Calculated properties

a substrate-free ZrO₂ film 6 cation layers thick, cut parallel to the (1̄11) plane of the monoclinic P21/c crystal (bare, doped with 2 Y for Zr and 1 O vacancy per 44 Å² cell, dopants in the middle layers) was studied in one-shot HSE06 on r2SCAN+rVV10 orbitals and geometries (remark: not checked against measurements), where its dopant solution energy (bixbyite Y₂O₃ consumed, monoclinic ZrO₂ formed) equals 0.687 eV per Y.
Within PBEsol on r2SCAN+rVV10 geometries, a substrate-free HfO₂ film 6 cation layers thick, cut parallel to the (001) plane of the monoclinic P21/c crystal (2×1 cell, bare, doped with 2 Y for Hf and 1 O vacancy per 53 Å² cell, dopants in the outermost cation layer) (remark: not checked against measurements) is found to have a dopant solution energy (bixbyite Y₂O₃ consumed, monoclinic HfO₂ formed) of -0.276 eV per Y and an E_vac offset change vs. undoped film (dopant-side face − far face) of -0.69 eV.
Within LDA on r2SCAN+rVV10 geometries, a free-standing (001) film of 6 cation layers cut from polar orthorhombic (Pca21) Hf0.5Zr0.5O2 (polar axis c, Hf and Zr in alternate planes, 1×2 cell, with 2 × (OH⁻ added on the positive face and H⁺ added on the negative face), doped with 2 Y for Hf and 1 O vacancy per 53 Å² cell, dopants in the outermost cation layer at the polarization's negative face) (remark: not checked against measurements) is found to have a dopant solution energy (bixbyite Y₂O₃ consumed, monoclinic HfO₂ formed) of -0.477 eV per Y.
a free-standing α-Al₂O₃(0001) slab (corundum, R3̄c) with 7 cation layers (indexed on a 4.8 × 4.8 × 13.0 Å cell, 2×2 cell, bare, doped with 1 Y for Al per 78 Å² cell, dopants in the outermost cation layer) was studied in r2SCAN+rVV10 (remark: not checked against measurements), where its solution energy (taking up bixbyite Y2O3 and giving off corundum) equals 0.554 eV per Y and its E_vac offset change vs. undoped film (dopant-side face − far face) equals -1.36 eV.